First-principles data

formula, space group, method, remark, enthalpy of mixing ΔH_mix from the Fm-3m end members SrO and CaO [meV/atom]
ordered Sr0.75Ca0.25O, Pm-3m, rSCAN, doubtful: it includes the strain energy of another functional's geometry, 39.03
ordered Sr0.25Ca0.75O, Pm-3m, rSCAN, doubtful: it includes the strain energy of another functional's geometry, 46.43